Calculated properties

At the r2SCAN meta-GGA level, the (100) surface of Mg$_{2}$ZnS$_{3}$ (Fdd2) shows a surface energy γ of 0.62 J/m^2.
At the r2SCAN meta-GGA level, 15R-ZnS (R3m) shows an E$_{f}$ of -0.98 eV per atom. In experiments on ZnS (F-43m), the formation enthalpy is -205.98 kJ/mol (298 K, more stable of two crystalline forms).
At the DD-r2SCANH with spin-orbit coupling level, SrO$_{3}$ (Aea2) shows a difference between the lowest direct and fundamental band gaps (E$_{dir}$ − E$_{g}$) in DD-r2SCANH of 0.00 eV.
According to HSE06 hybrid DFT, BaSrZrSnO$_{6}$ (F$\bar{4}$3m) has a net magnetization of 0.00 μ_B/atom.
At the r2SCAN meta-GGA level, Ti$_{6}$VIr$_{5}$ (Cmmm) shows a γ (most stable face and termination) of 2.13 J/m^2.
According to r2SCAN meta-GGA, Fe$_{6}$CoGe (R3m) has an E$_{f}$ of -0.08 eV per atom.
At the r2SCAN meta-GGA level, the Ba4PdTaO8 (010) surface (Cmmm, No. 65) shows a surface energy γ of 0.53 J/m^2.
At the r2SCAN meta-GGA level, the (310) surface of ordered Hf$_{0.8}$Ti$_{0.2}$C (I4/m) shows a surface energy γ of 1.83 J/m^2.
According to r2SCAN meta-GGA, BaSi4O9 (P-6c2) has an E$_{f}$ of -3.10 eV per atom.
According to r2SCAN meta-GGA, TiNbCu (P4/nmm) has an E$_{f}$ of -0.07 eV per atom.
At the HSE06 hybrid DFT level, Dion–Jacobson CsBa$_{2}$Ta$_{3}$O$_{10}$ shows a calculated energy gap of 3.41 eV.
According to r2SCAN meta-GGA, Sr$_{8}$Bi$_{5}$I (I$\bar{4}$) has a calculated minimum vertical gap between the valence and conduction bands of 1.12 eV.
At the DD-RSH-CAM with spin-orbit coupling level, CsSbSe$_{2}$ (P2$_{1}$/c) shows a calculated energy gap of 2.32 eV.
According to r2SCAN meta-GGA, the (0001) surface of Zr4SiC3 (P63/mmc) has a surface energy γ of 2.24 J/m^2.
According to r2SCAN meta-GGA, rock-salt YTe (Fm$\bar{3}$m) has an E$_{f}$ of -1.52 eV per atom.
At the r2SCAN meta-GGA level, the (110) surface of CaPtSi (P2$_{1}$3) shows a surface energy γ of 1.21 J/m^2.